Computed values

compound  system  theory  remark  result
elementary step SiCl2CH3* + * → CH3* + SiCl2* on Si-terminated NiSi2(111)  -  r2SCAN+rVV10//rev-vdW-DF2  not checked against measurements  ΔE_rxn (species adsorbed separately) 0.23 eV
elementary step RuO3(OH)* + * → RuO4* + H* on Ru(10-15)  -  optB88-vdW//rev-vdW-DF2  this method puts whole depositions too far uphill  ΔE_rxn (species adsorbed separately) -0.10 eV
amorphous InGaZnO4 surface bearing 6.9 OH groups per nm²  reaction O-H* + Ru(tmm)(CO)3 → O-Ru(CO)3(tmm·H)* (Ru(tmm)(CO)3 = tricarbonyl(trimethylenemethane)ruthenium) at a full inhibitor layer of (dimethylamino)trimethylsilane (bound by SiMe3(NMe2) + H* → SiC3H9* + C2H7N; 3.4 per nm²), less one molecule per cell,, surface cell area 1.16 nm²  optB88-vdW//r2SCAN+rVV10  not checked against measurements; one patch of a glass that a learned potential made; the slab has a lower form  reaction energy from the separated reactants to the adsorbed products 1.06 eV
Ge(100)-(2×1):H with one H per dimer atom  reaction SiH4 → SiH3* + H*, surface cell area 1.28 nm²  r2SCAN+rVV10  not checked against measurements  reaction energy from the separated reactants to the adsorbed products -0.16 eV
dissociation of adsorbed CH3CO into CH2CO* and H* on Si-terminated CoSi2(111)  -  r2SCAN+rVV10//rev-vdW-DF2  not checked against measurements  ΔE_rxn (species adsorbed separately) 0.04 eV
monoclinic HfO2(-111) with hydroxyl coverages of 2.3 OH/nm² (terminal) and 2.3 OH/nm² (bridging)  reaction O-Hf(NMe2)3* + O3 → O-Hf(NMe2)2(NMeCH2-OOOH)* (oxidant's insertion; following O-H* + Hf(NMe2)4 → O-Hf(NMe2)3* + HNMe2; the grafted Hf is bonded to two O of the surface), 1.31 nm² supercell  RPBE//r2SCAN+rVV10  not checked against measurements  energy of reaction, from isolated reactants to product -1.38 eV
bare TiN(100)  reaction MoOF4 → MoOF3* + F*, 1.16 nm² cell  r2SCAN+rVV10  not checked against measurements  reaction energy from the separated reactants to the adsorbed products -5.47 eV
*N2H4 → *NH2NH + *H on (CH3)3CN*-precovered Mo(110), 1.7 (CH3)3CN* nm⁻²  supercell area of 1.75 nm²  rev-vdW-DF2  not checked against measurements  ΔE_rxn (species adsorbed separately) -1.35 eV
α-cristobalite SiO2(101) with 4.9 Q3 silanols (single Si-OH) per nm²  reaction O-Mo(NtBu)2(NMe2)* + H → O-Mo(NtBu)2* + HNMe2 (ligand's removal by a hydrogen atom; following O-H* + Mo(NtBu)2(NMe2)2 → O-Mo(NtBu)2(NMe2)* + HNMe2; the grafted Mo is bonded to one O of the surface), 1.63 nm² supercell  ωB97M-V//r2SCAN+rVV10  not checked against measurements  E(separated products) − E(separated reactants) -0.97 eV; reaction energy ΔE, separated reactants → adsorbed products (before desorption) -2.48 eV; E_des (product) 1.51 eV
elementary step SiFI3* → SiI3* + F* on the Ru/Si-terminated (110) surface of RuSi in the CsCl structure type  -  r2SCAN+rVV10//rev-vdW-DF2  not checked against measurements  ΔE_rxn (species adsorbed separately) -0.90 eV
otherwise clean Si(001)-2×1 with one Sn atom in the nearest top site of the same kind that isn't bonded to the site  reaction H* + H* → H2(g) (recombinative desorption) at the two atoms of one dimer (Si-H and Si-H), 2.36 nm² supercell  HSE06-D3(BJ)//r2SCAN+rVV10  not checked against measurements  reaction energy ΔE_r to the isolated products 1.98 eV; ΔE(ads. products), pre-desorption reaction energy 1.88 eV; E_des (product) 0.10 eV
Ni(C2H5)Cl(ads) → NiCl(ads) + C2H5(ads) on Ni(111)  -  rev-vdW-DF2  this method puts whole depositions too far uphill  ΔE_rxn (species adsorbed separately) 0.32 eV
the reaction PH2* → PH* + H* on Si-terminated Mo3Si(110)  -  rev-vdW-DF2  not checked against measurements  ΔE_rxn (species adsorbed separately) -0.36 eV
the reaction CH3CH2CH2CH* → CH3CH2CH2C* + H* on Si-terminated ZrSi2(021) (axes c < a < b)  -  rev-vdW-DF2  not checked against measurements  ΔE_rxn (species adsorbed separately) -0.30 eV
hydrogenated amorphous silicon carbonitride (SiCN:H) with 39% H (modelled as Si36N22C28H54)  reaction Si-C + H2O → Si-OH + H-C of one molecule with one Si-C bond, at one 1.85 Å bond picked as typical, with the attacked Si bonded to 1 H, 1 N and 2 C, and the leaving C to 1 H and 3 Si at angles of 106°, 110° and 116° to the bond  rev-vdW-DF2 on r2SCAN+rVV10 geometries  the same calculation in r2SCAN+rVV10 missed its lab check on reaction energies; the glass is a bond-switching model  energy of reaction from the separated gas molecule and glass, negative when energetically favored 0.50 eV
amorphous Ta2O5 with 4.7 OH per nm²  reaction O-H* + Ru(EtCp)2 → O-Ru(EtCp)* + EtCpH (Ru(EtCp)2 = bis(ethylcyclopentadienyl)ruthenium) at a full inhibitor layer of butanethiol (bound by BuSH + OH* → C4H9S* + H2O; 3.1 per nm²), 1.27 nm² cell  optB88-vdW//r2SCAN+rVV10  not checked against measurements; one patch of a glass that a learned potential made; the slab has a lower form  reaction energy from the separated reactants to the adsorbed products 0.29 eV